compound, system, theory, remark, "mean ICOHP of the intact Rh–Rh back bonds before modification, for surface Rh bonded to 2 H of the added atoms [eV]", "avg. ICOHP (Rh–Rh back bonds, intact), after modification, surface Rh bound to 2 added H [eV]"
"initially bare Rh(100), after adsorbing 13.9 H per nm²", 1.15 nm² cell, r²SCAN+rVV10, from a provisional projection; its electronic state is in doubt; r2SCAN+rVV10's magnetism here may be an artefact, -1.33, -1.18